DFT results

Task: estimate the DFT (r2SCAN) result for Li7Ag32AuF40 in P1.
Answer: compression modulus 60 GPa

Q: What does r2SCAN+rVV10 give for LiIrAl2 in Fm-3m?
A: The shear elastic modulus is 70 GPa and the modulus of elasticity is 181 GPa.

Task: estimate the hybrid DFT (HSE06) result for SrMgCl4 in I4_1/a.
Answer: calculated direct gap Eg^dir 6.70 eV

Q: What does r2SCAN+rVV10 give for the (111) Ca3Sc8In3S16 surface in C2/m?
A: The surface energy γ is 0.60 J m-2.

Task: estimate the r2SCAN+rVV10 result for CsOsO4 in Pbcn.
Answer: ΔEf -1.39 eV atom⁻¹

Task: estimate the hybrid DFT (HSE06) result for LaAg2AlS4 in I222.
Answer: calculated Eg 1.15 eV

Task: estimate the r2SCAN+U result for La3BeAlO7 in P6_3.
Answer: shear elastic modulus 63 GPa and modulus of elasticity 164 GPa

Q: What does DFT (r2SCAN) give for Ca2MgMoO6 in P-1?
A: The ρ is 3.86 g/cm^3, the signed distance to the hull of all other phases (positive above) is 90 meV atom⁻¹ and the cohesive energy Ec is 5.66 eV atom⁻¹.

Task: estimate the DFT (PBEsol) result for LiZr3Pd2N in Fd-3m.
Answer: ρ 7.82 g/cm^3, signed distance to the hull of all other phases (positive above) 13 meV atom⁻¹ and electronic density of states at the Fermi level N(EF) 0.52 per eV per atom

Task: estimate the DFT (r2SCAN) result for Ti15VSi8 in P-3m1.
Answer: ρ 4.63 g/cm^3, signed distance to the hull of all other phases (positive above) 74 meV atom⁻¹, cohesive energy Ec 5.32 eV atom⁻¹ and electronic density of states at the Fermi level N(EF) 0.26 per eV per atom

Q: What does an optimally tuned hybrid (PBE-based) give for BaWS4 in I4_1/acd?
A: The tuned percentage of short-range HF exchange is 26.9 % and the mean-square spread of the Wannier orbital chosen for optimal tuning is 2.26 Å².

Q: What does DFT (r2SCAN) give for MnFe2Co3 in P4/mmm?
A: The largest local moment is 3.34 μB, the saturation magnetisation μ_0M_s is 2.36 T, the spin polarization ratio at the Fermi energy (absolute value) is 78 % and the energy by which FM order is favored over the best competing order is 183 meV per magnetic atom.

Q: What does r2SCAN+rVV10 give for hexagonal La2O3 in P-3m1?
A: The ρ is 6.66 g/cm^3, the signed distance to the hull of all other phases (positive above) is -452 meV atom⁻¹ and the cohesive energy Ec is 7.12 eV atom⁻¹.
As measured, it has a density of 6.5 g/cm³ and a cohesive energy of 7.052 eV per atom (heats of formation).

Q: What does rev-vdW-DF2 give for Cs2Th2As3 in P-6m2?
A: The ρ is 5.80 g/cm^3, the signed distance to the hull of all other phases (positive above) is 80 meV atom⁻¹ and the electronic density of states at the Fermi level N(EF) is 0.35 per eV per atom.

Q: What does DFT (r2SCAN) give for Hf3GaC2 in P6_3/mmc?
A: The compression modulus is 168 GPa.

Task: estimate the RPBE result for the (0001) Ni6As7 surface in P-6m2.
Answer: H adsorption energy (RPBE) 0.16 eV